Simulation summary

IrNiSn4 in P4/mmm by HSE06 -> bulk modulus 112 GPa
NbRu₂Cu in P4/mmm by HISS -> bulk modulus 269 GPa
TiNbCu₂ in P4/mmm by GGA-PBEsol -> bulk modulus 160 GPa
Na2TeBr4I2 in C2/m by PET-OMAD-S+D3(BJ) (machine-learned potential) -> bulk modulus 21 GPa